RPBE gives a single aluminum adatom on titanium (0001) subjected to 1.5% in-plane biaxial compression (remark: not checked against measurements) a hopping diffusion barrier in the easiest direction of 0.057 eV.
LDA on r2SCAN+rVV10 geometries predicts that the short-circuited CoSi2/o-Hf0.5Zr0.5O2/CoSi2 heterostructure (polar Pca2_1 phase, Si-terminated electrodes, all layers (001)-oriented) (8 cation planes thick, ordered alloy, fluorite-type CoSi2 strained to fit the film, abrupt single-domain model, polarization counted from cubic fluorite, with 1/2 O removed and 1/2 F added for each outermost cation at its top interface, polarized toward the top interface) (remark: not checked against measurements; the electrode is strained by up to 5.1%) has an out-of-plane electric field in the film (negative if it opposes the polarization) of 1.4 MV/cm.
LAK on r2SCAN geometries gives an In atom (bonded to 6 O; to 5 O without the defect; 3.38 Å from the defect) at an O vacancy (charge 0; the missing O was bonded to 1 In and 3 Zn; nearest metals Zn at 1.3 Å, Zn at 1.5 Å, Zn at 2.1 Å, In at 2.6 Å and In at 3.4 Å) in amorphous oxide of In and Zn in the atomic ratio 1:5 (remark: such values missed their lab check, which had only other elements; a learned potential made the glass; includes a lasting rearrangement of the glass) a quadrupole coupling C_Q of ¹¹⁵In of -110 MHz.
HISS predicts that As(Ga)–H(i) in ZB GaAs (total magnetization (μB): 1 for q = 0, 0 for q = -1) (remark: one charge is never the lowest (negative U)) has a mass-weighted displacement ΔQ between the charge states (0/-1) of 1.48 amu^½ Å and a largest displacement of an atom between the charge states (0/-1) of 0.06 Å.
rev-vdW-DF2//r2SCAN+rVV10 predicts that XeF2 adsorbate on Si(111) with a complete Si–CH3 termination layer (coverage 0.87 per nm², reacted: split into Xe (unbound), CH3F (with CH3 from the surface, unbound) and F (on Si), 2 Xe-F bonds opened) (remark: not checked against measurements; other products may be lower) has a reactive adsorption energy from the gas (negative if exothermic) of -4.41 eV.
DFT (PBEsol) gives Rh [Fm-3m] (shear plane (001), shear direction [110], remaining stresses zero) (remark: not checked against measurements; in r2SCAN an instability sets in before the peak) an engineering shear strain at the peak stress of 18.7 %.
DFT (PBEsol) predicts that Al3 Sc1 [Pm-3m] (Cu3Au-type structure, (110) biaxial tension, in-plane strains equal, out-of-plane direction relaxed) has a mean in-plane true stress (at 12% biaxial strain) of 14.0 GPa.
r2SCAN meta-GGA predicts that Si (Fd-3m) with Mg on 0.781% of the Si sites (3.9×10²⁰ cm⁻³) (periodic array of neutral dopants, at the undoped r2SCAN lattice, no spin-orbit coupling) (remark: not checked against measurements; its carriers are neither clearly free nor bound; the valence band edge is ill-defined) has a shift on doping of the lowest level into which the valence band edge splits (minority spin) of -0.168 eV, a spectral weight of the lowest level into which the valence band edge splits (minority spin) of 64 %, a shift on doping of the second-lowest level into which the valence band edge splits (minority spin) of 0.457 eV and a spectral weight of the second-lowest level into which the valence band edge splits (minority spin) of 34 %.
DD-PBE0 on HSE06 geometries predicts that Ca on Al's site next to Ge on Al's site in wurtzite AlN [P63mc] (charge -1, spin 1/2, about C1 symmetry, nucleus: Al with 4 N at 1.88 to 1.90 Å, 5.15 Å from the atom with the most spin) (remark: this charge is never the stable one; the isotropic part lacks core polarization) has an isotropic ²⁷Al hyperfine coupling a of 14.6 MHz and an axial ²⁷Al hyperfine coupling b (A∥ = a + 2b) of 0.54 MHz.
r2SCAN meta-GGA predicts that a self-supporting film (orientation (001), thickness 1.91 nm) of Rh1 Si1 [Pnma] (24-atomic-layer slab, Si-terminated on both sides, unrelaxed spacing of 0.93 Å to the subsurface Rh layer, T = 300 K, transport along [010], projected onto atomic spheres) has a share of the ballistic conductance (layer 7 from the top, Rh) of 8.2 %, a share of the ballistic conductance (layer 8 from the top, Si) of 0.8 %, a share of the ballistic conductance (layer 9 from the top, Si) of 0.7 %, a share of the ballistic conductance (layer 10 from the top, Rh) of 5.9 %, a share of the ballistic conductance (layer 11 from the top, Rh) of 5.9 % and a share of the ballistic conductance (layer 12 from the top, Si) of 0.5 %.
r2SCAN+rVV10 predicts that MoCl5 adsorbed at the fluorinated (10-10) face of wurtzite ZnO, 11.9 F per square nanometre (coverage 0.75 per nm², reacted: split into MoCl4 (on O and Zn) and Cl (on Zn), 1 Mo-Cl bond opened) (remark: not checked against measurements; the surface is metastable, as it has a lower form; other products may be lower) has a reactive adsorption energy from the gas (negative if exothermic) of -2.59 eV.
r2SCAN meta-GGA predicts that an O atom (bonded to 3 Ga; 2.74 Å from the defect) at an O vacancy (charge +2; the missing O was bonded to 3 Ga; nearest metals Ga at 2.3 Å, Ga at 2.4 Å, Ga at 2.7 Å, Zn at 2.9 Å and Ga at 3.1 Å) in amorphous oxide of Ga and Zn in the atomic ratio 2:1 (remark: not checked against measurements; a learned potential made the glass; includes a lasting rearrangement of the glass; without the cell's charged background, about 0.2 eV higher per unit of positive charge; with the core hole its sign may differ) has an initial-state O 1s binding-energy shift (relative to its element's mean in the defect-free film) of -0.03 eV and an initial-state O 1s binding-energy shift (relative to the same atom without the defect) of -0.01 eV.